DFT results

Boltzmann equation in r²SCAN predicts that the sodium aluminum arsenide Na3AlAs2 (space group Ibam, orthorhombic) has a Wigner coherence term as a fraction of the total lattice thermal conductivity at room temperature (r2SCAN, Boltzmann transport) of 16.00 %, an anisotropy factor κ_lat(max)/κ_lat(min) at room temperature from the BTE with the r2SCAN meta-GGA of 1.42, a smallest eigenvalue of the κ_L tensor at room temperature (r2SCAN-BTE) of 1.16 W/mK, an average frequency-normalised phonon linewidth at room temperature (Boltzmann transport, r2SCAN) of 4.80 % and an avg. lattice thermal conductivity (LTC) at room temperature with the r2SCAN meta-GGA of 1.34 W/mK.
Boltzmann equation in r²SCAN predicts that beta-NaFeO2-type cadmium germanium nitride has a Wigner coherence term as a fraction of the total lattice thermal conductivity at room temperature (r2SCAN, Boltzmann transport) of 1.00 %, an anisotropy factor κ_lat(max)/κ_lat(min) at room temperature from the BTE with the r2SCAN meta-GGA of 1.18, a κ_lat along the lowest-conductivity axis (T = 300 K, r²SCAN) of 23.3 W/mK, an average frequency-normalised phonon linewidth at room temperature (Boltzmann transport, r2SCAN) of 0.70 % and a directionally averaged lattice thermal conductivity κ_L at room temperature from the r2SCAN phonon BTE of 25.98 W/mK.
Boltzmann equation in r²SCAN+rVV10 predicts that the lanthanum gallium telluride LaGaTe2 (space group P2_1/m, monoclinic) has a Wigner coherence term as a fraction of the total lattice thermal conductivity at room temperature (r2SCAN, Boltzmann transport) of 15.95 %, an anisotropy factor κ_lat(max)/κ_lat(min) at room temperature from the BTE with the r2SCAN meta-GGA of 1.09, a smallest eigenvalue of the κ_L tensor at room temperature (r2SCAN-BTE) of 0.99 W/mK, an average frequency-normalised phonon linewidth at room temperature (Boltzmann transport, r2SCAN) of 7.93 % and an average lattice thermal conductivity at room temperature (r2SCAN+rVV10) of 1.04 W/mK.
Boltzmann equation in r²SCAN predicts that chromatite (calcium chromate(VI)) has a Wigner coherence term as a fraction of the total lattice thermal conductivity at room temperature (r2SCAN, Boltzmann transport) of 7.08 % and a mean relative phonon linewidth at room temperature (r2SCAN) of 2.9 %.
Boltzmann equation in r²SCAN+rVV10 predicts that zinc polonide (space group F-43m, cubic) has a Wigner coherence term as a fraction of the total lattice thermal conductivity at room temperature (r2SCAN, Boltzmann transport) of 0.88 %, an anisotropy factor κ_lat(max)/κ_lat(min) at room temperature from the BTE with the r2SCAN meta-GGA of 1.00, a smallest eigenvalue of the κ_L tensor at room temperature (r2SCAN-BTE) of 10.98 W/mK, an average frequency-normalised phonon linewidth at room temperature (Boltzmann transport, r2SCAN) of 0.97 % and a directionally averaged lattice thermal conductivity κ_L at room temperature from the r2SCAN phonon BTE of 10.98 W/mK.
Boltzmann equation in r²SCAN+rVV10 predicts that HfO2 (space group P-3m1) has a Wigner coherence term as a fraction of the total lattice thermal conductivity at room temperature (r2SCAN, Boltzmann transport) of 1.00 % and an average frequency-normalised phonon linewidth at room temperature (Boltzmann transport, r2SCAN) of 2.50 %.
Boltzmann equation in r²SCAN+rVV10 predicts that the rubidium lithium zinc oxide RbLiZnO2 (space group I-4m2, tetragonal) has a Wigner coherence term as a fraction of the total lattice thermal conductivity at room temperature (r2SCAN, Boltzmann transport) of 3.63 %, an anisotropy factor κ_lat(max)/κ_lat(min) at room temperature from the BTE with the r2SCAN meta-GGA of 3.02, a smallest eigenvalue of the κ_L tensor at room temperature (r2SCAN-BTE) of 1.90 W/mK, an average frequency-normalised phonon linewidth at room temperature (Boltzmann transport, r2SCAN) of 3.21 %, a directionally averaged lattice thermal conductivity κ_L at room temperature from the r2SCAN phonon BTE of 4.45 W/mK and a r²SCAN+rVV10 κ_l,avg at room temperature and grain size d = 50 nm of 3.5 W/mK.
Boltzmann equation in r²SCAN gives MgGaON (space group Pca2_1, orthorhombic) a Wigner coherence term as a fraction of the total lattice thermal conductivity at room temperature (r2SCAN, Boltzmann transport) of 0.48 %, an anisotropy factor κ_lat(max)/κ_lat(min) at room temperature from the BTE with the r2SCAN meta-GGA of 1.57, a smallest eigenvalue of the κ_L tensor at room temperature (r2SCAN-BTE) of 41.50 W/mK, an average frequency-normalised phonon linewidth at room temperature (Boltzmann transport, r2SCAN) of 0.43 % and an avg. lattice thermal conductivity (LTC) at room temperature with the r2SCAN meta-GGA of 54.0 W/mK.